Computed values

Crystal, Symmetry, System, Theory, Energy relative to the ordered P-6m2 structure [meV atom⁻¹]
GeHfO4, P-3m1, P3m1 order with 25% unlike pairs, SevenNet-0 (machine-learned potential), 106.0